DFT results

When S_N-Si_Al in wurtzite AlN in P6₃mc (charge +1, spin 1/2, about Cs symmetry, nucleus: Al with 4 N at 1.88 to 1.91 Å, 3.17 Å from the atom with the most spin, mean of 2 alike) is calculated with DD-PBE0 on HSE06 geometries (remark: the isotropic part lacks core polarization), the isotropic ²⁷Al hyperfine coupling a is 19.1 MHz and the axial ²⁷Al hyperfine coupling b (A∥ = a + 2b) is 1.41 MHz.